- TaC (100)/single-layer SnS: r²SCAN+rVV10 with HSE06 band edges (remark: the sheet didn't stay whole; this method failed a lab check: a barrier's change between two contacts, against spectra) electron barrier height 0.52 eV, hole barrier height 1.618 eV
- Cmcm LaRh(010) on Fm-3m K2SiF6(111): r²SCAN+rVV10 with HSE06 band edges (remark: this method failed a lab check: a barrier's change between two metals on one substrate) electron barrier height 1.91 eV, hole barrier height 8.30 eV
- LaC2/H-terminated diamond (110): r²SCAN with HSE06 band edges (remark: this method failed its lab check) electron barrier height 3.53 eV, hole barrier height 1.77 eV
- TiSi (110) on a CoSb3 (110) substrate: r²SCAN+rVV10 with HSE06 band edges (remark: this method failed a lab check: a barrier's change between two metals on one substrate) electron barrier height 0.55 eV, hole barrier height 0.24 eV
- Pt (001)/In2O3 (0001) (corundum structure): r²SCAN+rVV10 with HSE06 band edges electron barrier height 0.07 eV
- NbP (001) on a FeS2 (100) substrate: r²SCAN+rVV10 with HSE06 band edges (remark: this method failed a lab check: a barrier's change between two metals on one substrate) electron barrier height 0.41 eV, hole barrier height 1.83 eV
- P-3m1 Ta2C(01-11) on F-43m GaAs(110): r²SCAN+rVV10 with HSE06 band edges (remark: this method failed a lab check: a barrier's change between two metals on one substrate) electron barrier height 0.33 eV, hole barrier height 0.98 eV
- Be on GaN(10-10): r²SCAN with HSE06 band edges (remark: this method failed its lab check) electron barrier height 0.80 eV, hole barrier height 2.35 eV
- NiSi (111) on a SnSe (100) [Pnma] substrate: r²SCAN+rVV10 with HSE06 band edges (remark: this method failed a lab check: a barrier's change between two metals on one substrate) electron barrier height 0.23 eV, hole barrier height 0.75 eV
- VSi2/InP (001): r²SCAN with HSE06 band edges (remark: this method failed a lab check: a barrier's change between two contacts on one III–V crystal; this method failed a lab check: a barrier's change between two nitrides or other such compounds on Si or Ge) electron barrier height 0.31 eV, hole barrier height 1.03 eV
- P-6m2 WC(10-10) on F-43m VFeSb(100): r²SCAN+rVV10 with HSE06 band edges (remark: this method failed a lab check: a barrier's change between two metals on one substrate) electron barrier height 0.94 eV, hole barrier height 0.50 eV
- Pd2As/BeTe (001): r²SCAN with HSE06 band edges (remark: this method failed its lab check) electron barrier height 2.11 eV, hole barrier height 0.30 eV